Calculated properties

When the P6_3/m LaBr3(10-10)/Fm-3m CaF2(111) heterojunction is calculated with r2SCAN+rVV10 with HSE06 band edges, the valence band offset Ev(LaBr3) − Ev(CaF2) is 1.91 eV and the conduction band offset Ec(LaBr3) − Ec(CaF2) is -3.18 eV.
We ran r2SCAN+rVV10 with HSE06 band edges on the Fm-3m SrS(100)/R-3m KNdS2(10-14) heterojunction (remark: 4f levels left out) and found that its valence band offset Ev(SrS) − Ev(KNdS2) is 8.2e-06 eV and its conduction band offset Ec(SrS) − Ec(KNdS2) is 0.344 eV.
We ran r2SCAN+rVV10 on a Pnma MoO3(100)/I-42d CuGaSe2(110) junction and found that its ideal work of separation (W_sep) is 0.407 J/m^2, its shortest nearest-neighbour distance across the interface is 1.95 Å and its interface dipole barrier is 1.30 eV.
We ran r2SCAN+rVV10 with HSE06 band edges on the R-3 MnTiO3(0001)/Fm-3m SrO(100) heterojunction and found that its valence band offset Ev(MnTiO3) − Ev(SrO) is -0.188 eV and its conduction band offset Ec(MnTiO3) − Ec(SrO) is -1.61 eV.
When the C2/m Sb2AsS2(20-1)/P-3m1 BaMg2As2(0001) heterojunction is calculated with r2SCAN+rVV10 with HSE06 band edges, the valence band offset Ev(Sb2AsS2) − Ev(BaMg2As2) is 0.149 eV and the conduction band offset Ec(Sb2AsS2) − Ec(BaMg2As2) is -0.818 eV.
When a Pm-3m RuAl(110)/P6_3/mmc V2AlC(10-10) junction is calculated with r2SCAN+rVV10, the ideal work of separation (W_sep) is 2.93 J/m^2, the shortest nearest-neighbour distance across the interface is 2.59 Å and the contact potential difference Φ(RuAl) − Φ(V2AlC) is 0.461 eV.
When Ccce AuSn4(110) on I4_1/a ZrGeO4(112) is calculated with r2SCAN+rVV10 with HSE06 band edges (remark: this method failed a lab check: a barrier's change between two metals on one substrate), the n-SBH is 2.10 eV and the p-SBH is 3.72 eV.
When P4/nmm CaHBr(001) on Fm-3m MgO(100) is calculated with r2SCAN+rVV10 with HSE06 band edges, the valence band offset Ev(CaHBr) − Ev(MgO) is -1.22 eV and the conduction band offset Ec(CaHBr) − Ec(MgO) is -2.76 eV.